Computed values

r2SCAN predicts that GaAs (space group F-43m) (in tension along [221], other stresses relaxed) (remark: on a k-mesh that may miss the band edges) has a calculated band gap (at 12.5% tensile strain) of 0.23 eV, a calculated band gap (at 15% tensile strain) of 0.07 eV, a calculated band gap (at 17.5% tensile strain) of 0.00 eV and a calculated band gap (at 20% tensile strain) of 0.00 eV.

r2SCAN+rVV10 gives Au_3 on TiN(111):O, with O in all sites of the next N layer (remark: an idealized termination; this method missed its lab check; reactions weren't searched for, so a lower one may exist) an energy of a form that breaks surface bonds, relative to the lowest intact form of -0.33 eV.

r2SCAN-D4//ωB97X-D3(BJ) predicts that the gas-phase dissociation Ru(dmbd) → Ru + dmbd (dmbd: 2,3-dimethylbutadiene) (remark: not checked against measurements; an atom's spin-orbit lowering may be too small) has a bond dissociation energy at 0 K of 2.54 eV.

HSE06 on r2SCAN geometries gives a Zn atom (bonded to 4 O at 1.86 to 2.19 Å) in amorphous In-Ga-Zn oxide (In:Ga:Zn = 2:2:1) (defect-free, quenched sample 1) (remark: such values missed their lab check; a learned potential made the glass) a quadrupole coupling C_Q of ⁶⁷Zn of 38.4 MHz.

r2SCAN-D4//ωB97X-D3(BJ) predicts that the gas-phase dissociation CFClBr2 → CClBr2 + F (remark: not checked against measurements) has a bond dissociation energy at 0 K of 4.33 eV.

transition-state theory with Eckart tunneling on ωB97M-V//ωB97X-D3(BJ) gives gas-phase CH4 activation by Ru(CO)3 through oxidative addition to yield RuH(CH3)(CO)3 (remark: this method missed its lab check on rates; part of the path wasn't followed, so the barrier may be higher; overstated, as the saddle lies below the reactants; may be far slower at low pressure) a log10 of the rate constant in cm³ molecule⁻¹ s⁻¹ (100 °C, high-pressure limit) of -13.0, a log10 of the rate constant in cm³ molecule⁻¹ s⁻¹ (200 °C, high-pressure limit) of -13.0, a log10 of the rate constant in cm³ molecule⁻¹ s⁻¹ (300 °C, high-pressure limit) of -13.0 and a log10 of the rate constant in cm³ molecule⁻¹ s⁻¹ (400 °C, high-pressure limit) of -12.9.

PBEsol (partly with r2SCAN force constants) + T-matrix and Boltzmann transport gives substitutional lithium on the aluminum site in sapphire (Al2O3) (charge -2, no free-carrier scattering, 1e20 defects/cm³) (remark: the same calculation in r2SCAN missed its lab check on dopants that give free carriers; the defect's scattering is probably a little low) a lattice thermal conductivity at 300 K (perpendicular to c) of 32.4 W/(m K) and a lattice thermal conductivity at 300 K (along c) of 33.1 W/(m K).

vdW-DF2 gives trimethyl(pyrrolidino)silane adsorbed on bare Cu(111) (coverage 0.67 per nm², intact) (remark: the same calculation in r2SCAN+rVV10 missed its lab check) an adsorption energy (negative if bound) of -0.64 eV.

LDA gives In-doped anatase TiO2 with 2 In on the Ti sublattice and 2 Li at interstitial sites per 8 f.u. (lowest arrangement found, stress-free) (remark: the same calculation in r2SCAN+rVV10 missed its lab check; these methods wrongly put other TiO2 phases below rutile) an energy relative to the rutile phase of 41.9 meV per formula unit.

LDA predicts that wurtzite-structure GaN containing 4.17 at.% magnesium and 4.17 at.% silicon relative to total cations (stress-free, one quasi-random Ga44Mg2Si2N48 cell) (remark: not checked against measurements) has a static permittivity perpendicular to c (at fixed strain) of 9.69 and a static permittivity along c (at fixed strain) of 10.66.

PBEsol predicts that ScNiGa2 (space group Cmcm) (r2SCAN structure, axes a < c < b) has a mean Fermi velocity of 5.09 ×10⁵ m/s.

r2SCAN-D4//ωB97X-D3(BJ) gives the gas-phase dissociative electron attachment e⁻ + Ga(OEt) → Ga⁻ + OEt (remark: not checked against measurements; an atom's spin-orbit lowering may be too small; a structure keeps a stray imaginary mode) a thermochemical threshold energy at 0 K of 3.50 eV.

r2SCAN+rVV10 predicts that a near-interface N dangling bond back-bonded to two Si for Si4O5N2 on Si(001) (4.6 Å into the amorphous Si4O5N2 from interface 2, total charge 0, reaction: N-H + H′2 → N-H′ + HH′) (remark: one path at one site in one model; not checked against measurements) has an energy of the transition state relative to the neutral passivated site alone and H2 in the gas of 3.02 eV and an energy of the final state relative to the neutral passivated site alone and H2 in the gas of -0.04 eV.

rev-vdW-DF2 gives HCO adsorbed on Mo(110) a shortest bond from adsorbate C to surface Mo of 2.13 Å, a shortest bond from adsorbate O to surface Mo of 2.06 Å, a C-H bond length within the adsorbate of 1.10 Å and a C-O bond length within the adsorbate of 1.43 Å.

r2SCAN on r2SCAN+rVV10 geometries gives a Cl atom (bonded to Hf of the surface) of reacted HCl (split into Cl (on Hf) and H (on O)) on clean monoclinic HfO2(-111) surface (coverage 0.76 per nm²) (remark: other products may be lower) a Bader charge of Cl (ground state) of -0.73 e, a Bader charge of Cl (with the core hole, counting its charge) of 0.03 e and an adsorbate's gain of Bader electrons with the core hole (which overstates the charge transfer) of 0.25.

HSE06 predicts that V_O near the SiO2/GaN(1-100) interface (0.7 Å into the amorphous SiO2 from interface 1, total charge +1, reaction: H in the O vacancy → the vacancy + H on a nearby anion) (remark: one path at one site in one model; not checked against measurements) has a forward barrier of 1.45 eV, a reverse barrier of 0.44 eV and a reaction energy (final less initial state) of 1.01 eV.